Simulation summary

r2SCAN gives an O atom (bonded to 1 In and 2 Ga; 3.02 Å from the defect) at interstitial H (charge -1; as H on metal; nearest metals Ga at 1.5 Å, Ga at 2.7 Å, Ga at 2.8 Å, Ga at 2.9 Å and Ga at 3.1 Å) in amorphous indium gallium oxide with an atomic In:Ga ratio of 1:5 (remark: such values missed their lab check; a learned potential made the glass; usually not the lowest form at this charge) a ¹⁷O quadrupole coupling constant (C_Q) of 6.14 MHz and an electric-field-gradient (EFG) asymmetry η of 0.40.

rev-vdW-DF2//r2SCAN+rVV10 predicts that the reaction O-Ti(NMe2)3* → O-Ti(NMe2)(NMeCH2)* + HNMe2 (hydrogen transfer between ligands; following O-H* + Ti(NMe2)4 → O-Ti(NMe2)3* + HNMe2; the grafted Ti is bonded to one O of the surface) on hydroxylated anatase TiO<sub>2</sub>(001) (4.7 terminal OH nm⁻²) (1.28 nm² supercell) (remark: not checked against measurements; the starting surface has a lower form) has an energy barrier of 1.57 eV and a backward barrier from the adsorbed products of 0.57 eV.

r2SCAN+rVV10 + harmonic transition-state theory on rescaled rev-vdW-DF2 geometries and vibrations gives outward diffusion of H at the W(100) surface (1.2 H atoms/nm², from its most stable site 2.15 to 4.3 Å deep to that up to 2.15 Å deep, no tunneling) (remark: the same calculation in rev-vdW-DF2 missed its lab check) a lg(k/s⁻¹) at 200 °C of 9.7, a lg(k/s⁻¹) at 300 °C of 10.3 and a lg(k/s⁻¹) at 400 °C of 10.8.

harmonic transition-state theory on RPBE//rev-vdW-DF2 gives the reaction Al(N(CH3)2)3Cl* → Al(N(CH3)2)2Cl* + N(CH3)2* on Al/Cu-terminated θ-CuAl2(101) (remark: the surface itself rearranges; the barrier may be too low, as DFT didn't follow the whole path) a lg(k<sub>fwd</sub>/s⁻¹) at 200 °C of 12.3, a lg(k<sub>fwd</sub>/s⁻¹) at 300 °C of 12.4, a lg(k<sub>fwd</sub>/s⁻¹) at 400 °C of 12.5 and a log10(k<sub>rev</sub>/s⁻¹) at 300 °C, per site at unit coverages of 4.9.

rev-vdW-DF2 gives the band of the antisymmetric Hf-Cl stretch of Cl bonded to Hf (mixed with the torsion of OH bonded to Si; one mode per cell) at the reacting site before the step O-HfCl3* + H2 → O-HfHCl2* + HCl (earlier: HfCl4 binds at O-H and loses Cl as HCl) on alpha-cristobalite SiO<sub>2</sub> (101) surface carrying 4.9 × 10¹⁴ single silanols/cm² (1.6 nm² surface cell) (remark: such values missed their lab check in r2SCAN+rVV10; less sure, as it couples to atoms that were held) a harmonic frequency of 353 1/cm.

a mean-field microkinetic model on rev-vdW-DF2 (worse than guessing on published processes) predicts that thermal ALD of CuAl on Al/Cu-terminated η2-CuAl(001) (axes b < c < a) from Cu(dmap)2, then AlH(CH3)2 (doses: 10 Pa for 2 s then 100 Pa for 10 s, with 5 s purges, dmap: 1-dimethylamino-2-propoxide) (remark: this model missed its lab check; growth from the precursor alone may be false; the precursor already loosens a ligand as it lands; the model has no sink for the precursor's carbon, so any that stays limits growth; saturation is unsure, as dense layers rebuild the surface; by-products leave only because the model's crowding weakens their binding; unlimited, CVD-like growth from an endless supply of gas, off the film's composition, with solid C favoured; the amount may depend on the film's assumed reach; the co-reactant alone keeps depositing its own metal) has a net areal density of Al atoms added per cycle at 400 °C of 4.4e+06 atoms/nm² and a net areal density of Cu atoms added per cycle at 400 °C of 1300 atoms/nm².

HSE06 ΔSCF on r2SCAN geometries gives an yttrium–yttrium defect pair (Y<sub>La</sub>–Y<sub>La</sub>) in hexagonal La<sub>2</sub>O<sub>3</sub> (charge 0, atom: O with 2 Y at 2.24 to 2.33 Å and 2 La at 2.35 Å, 2.2 Å from the defect) (remark: such values missed their lab check) an O 1s XPS chemical shift vs. the equivalent site in the defect-free crystal of 0.01 eV and an O 1s BE shift referenced to the mean over O sites in the pristine host of 0.15 eV.

RPBE//rev-vdW-DF2 predicts that the reaction HCOOH* → COOH* + H* on Ir(111) precovered with 2.5 Me-amd per nm² (1.61 nm² cell, Me-amd: N,N'-dimethylacetamidinate) (remark: it binds differently on the clean surface; the clean surface's cell may differ in width) has a ΔE<sub>a</sub>,app (covered − clean), with gas-phase reference states of -0.13 eV.

HSE06 on r2SCAN geometries gives an O atom (bonded to 2 In and 2 Zn; 3.00 Å from the defect) at interstitial H (charge -1; as H on metal; nearest metals Zn at 1.6 Å, Zn at 1.6 Å, In at 2.9 Å, In at 2.9 Å and In at 3.2 Å) in amorphous In-Zn oxide (In:Zn = 1:1) (remark: such values missed their lab check; a learned potential made the glass; usually not the lowest form at this charge; includes a lasting rearrangement of the glass) a ¹⁷O quadrupole coupling constant (C_Q) of 2.81 MHz.

r2SCAN gives an O atom (bonded to 3 In and 1 Ga; 3.25 Å from the defect) at interstitial H (charge -1; as a hydroxyl; nearest metals In at 2.6 Å, In at 2.8 Å, In at 2.8 Å, In at 2.8 Å and Ga at 2.8 Å) in amorphous indium gallium oxide with an atomic In:Ga ratio of 2:1 (remark: not checked against measurements; a learned potential made the glass; metals trap two of the electrons, and in HSE06 such forms are almost never as stable as charge +1; includes a lasting rearrangement of the glass; without the cell's charged background, about 0.2 eV higher per unit of positive charge; with the core hole its sign may differ) an O 1s binding energy shift without final-state effects, relative to the O average in the defect-free film of 0.08 eV and a change in the atom's initial-state O 1s binding energy on introducing the defect of -0.09 eV.

ωB97M-V//r2SCAN+rVV10 predicts that MoO<sub>2</sub>Cl<sub>2</sub> on 1 ML H-capped Ge(111) (one H atop each top Ge) (undissociated, 0.80 molecules/nm²) (remark: not checked against measurements) has an adsorption energy (negative if bound) of -0.36 eV.

rev-vdW-DF2//r2SCAN+rVV10 predicts that the reaction AsH3(g) → AsH2* + H* (dissociative adsorption; AsH2 goes to the Ge atom and H to the P atom) at the two atoms of one dimer (bare Ge and bare P) on clean Ge(001)-2×1 (2.56 nm² cell) (remark: not checked against measurements; the adsorbed state is at another site) has an adsorption energy of the reactant before it reacts (negative values mean binding) of -0.67 eV.

r2SCAN-D4/SMD//B3LYP-D4 with no outer waters and a literature proton hydration energy gives the aqueous equilibrium [Hf(OH)4(H2O)2] + H3P2O7⁻ + H⁺ ⇌ [Hf(H2P2O7)(OH)2(H2O)4] (ligand, in any protonation state: pyrophosphate) (remark: not checked against measurements, and ωB97M-V/SMD's mean absolute error on binding constants is 9.3 log units) a log_10 K (25 °C) of 18.0.

r2SCAN+rVV10//rev-vdW-DF2 predicts that CH<sub>3</sub>C(CH)CH<sub>3</sub>/Mo<sub>5</sub>Si<sub>3</sub>(110) (Si-terminated) (remark: the same calculation in rev-vdW-DF2 missed its lab check) has a formation energy w.r.t. CH<sub>4</sub>(g) + H<sub>2</sub>(g) of 2.98 eV.

LDA predicts that an antiparallel bilayer of GaSe-type InTe midway between AbbA BaaB and AbbA CbbC stacking (stacking listed bottom to top, anions in uppercase) (remark: not checked against measurements) has an E<sub>rel</sub> vs. AbbA BaaB stacking of 23.21 meV per unit cell and an interlayer spacing d (between the facing atomic planes) of 3.283 Å.

PBEsol on r2SCAN geometries predicts that Nb on W's site in amorphous W2C (mean over sites) (remark: not checked against measurements; a learned potential made the glass) has a formation energy of the substitutional atom, bulk Nb and W references of -0.85 eV.

HSE06-D3(BJ)//r2SCAN+rVV10 gives the etch step (*Ge)2(*GeH)Si(OH) + HF(g) → (*Ge)(*GeH)SiF(OH) + *GeH (HF breaking the Si-Ge back bond) on Si<sub>0.5</sub>Ge<sub>0.5</sub>(100) with coadsorbed OH (on every dimer Si) and H (on every dimer Ge) in an alternating-side pattern along the row (site: Si, initial bonds: O 1.66 Å, Ge 2.38 Å, Ge 2.39 Å, Ge 2.46 Å, bond broken: 2.38 Å, cell area: 1.22 nm²) (remark: its k-points omit Γ, so the gap may be too wide; one random arrangement of the alloy) a calculated band gap of the thin slab before the reaction step, including surface states of 1.89 eV, an E<sub>HOMO</sub> − E<sub>vac</sub> of the slab before reaction of -4.99 eV, a lowest unoccupied level of the slab relative to the vacuum level before reaction of -3.10 eV, a calculated band gap of the thin slab at the transition state, including surface states of 1.96 eV and a calculated E<sub>g</sub> of the thin slab with adsorbed products, surface states included of 2.03 eV.

r2SCAN+rVV10 gives the reaction Te-O + HF → Te-F + H-O of one molecule with one Te-O bond in amorphous-phase TeO<sub>2</sub> (at one 1.84 Å bond picked for a low transition state and for a low product, with the attacked Te bonded to 3 O, and the leaving O to 1 Te, in the product) (remark: a learned potential made the glass; the molecule splits at another bond first; the attacked bond doesn't fully break) a net atomic charge on the attacked Te (Bader) of 2.47 e, a q<sub>Bader</sub>(leaving O) of -1.22 e, a QTAIM charge of the molecule's F atom of -0.74 e and a Bader charge on the transferred H atom of 0.60 e.

scalar-relativistic r2SCAN predicts that an isolated neutral La–Pb atom pair (minimum-energy electronic state among those found) has an energy of the HOMO with the atoms 1.5 Å apart of -2.75 eV, an energy of the HOMO with the atoms 1.6 Å apart of -2.81 eV, an energy of the HOMO with the atoms 1.8 Å apart of -3.10 eV, an energy of the HOMO with the atoms 2 Å apart of -3.26 eV, an energy of the HOMO with the atoms 2.2 Å apart of -3.24 eV and an energy of the HOMO with the atoms 2.4 Å apart of -3.50 eV.

optB88-vdW on rev-vdW-DF2 geometries predicts that an ordered monolayer of the thiol C8H18S (R-SH → RS* + ½ H2, R = octyl) on clean Pd(111) (remark: this kind of calculation missed its lab check; r2SCAN+rVV10's magnetism here may be an artefact) has a SAM packing density with the lowest energy per adsorbate (3.81 vs 4.36 vs 5.09) of 3.81 molecules/nm².

RPBE+D4 predicts that N diffusion along the coincidence interface of Ir(111) with two sheets of graphene (matched at 13:16 surface cells, rotated by 13.9°, graphene strained by -0.5% and -0.5%) (remark: the same calculation in r2SCAN missed its lab check; an idealized interface) has a ΔE<sub>sub</sub> of N relative to the most stable N state there of 1.78 eV and an energy penalty for interstitial occupancy by N relative to its most stable state there of 0.00 eV.

r2SCAN predicts that a Zn atom (bonded to 4 O at 1.90 to 2.03 Å) in amorphous gallium zinc oxide with an atomic Ga:Zn ratio of 1:5 (sample 5, generated by quenching, no defect introduced) (remark: such values missed their lab check; a learned potential made the glass; the sign means little, as η is near 1) has a ⁶⁷Zn quadrupole coupling C_Q (eQV_zz/h) of 17.9 MHz and an electric-field-gradient (EFG) asymmetry η of 0.96.

HSE06 predicts that S on O's site next to a vacancy of O in beta-Ga2O3 (C2/m) (charge +1, spin 1/2, on the O site with 3 Ga at a mean 1.91 Å and the O site with 3 Ga at a mean 1.91 Å, about C1 symmetry, nucleus: S with 3 Ga at 2.19 to 2.37 Å, part of the defect, 2.78 Å from the atom with the most spin) (remark: this charge is never the stable one; the isotropic part lacks core polarization) has an A<sub>iso</sub>(³³S) of 61.4 MHz and an anisotropic ³³S hyperfine parameter b (A∥ = a + 2b) of 5.98 MHz.

optB88-vdW//rev-vdW-DF2 predicts that Si<sub>2</sub>Cl<sub>6</sub>* → SiCl<sub>2</sub>SiCl<sub>3</sub>* + Cl* on F-precovered, Si-terminated tetragonal MoSi<sub>2</sub>(112) (12.1 F/nm²) (supercell area of 1.24 nm²) (remark: the same calculation in rev-vdW-DF2 missed its lab check on clean surfaces' barriers; the surface itself rearranges; the layer rearranges into a higher form than its reference, and a lower one may exist; may include a further rebuilding of the surface) has a barrier height from the adsorbed reactant to the transition state of 4.57 eV and a transition-state level on the energy profile, with the gas-phase reactant as zero of 3.75 eV.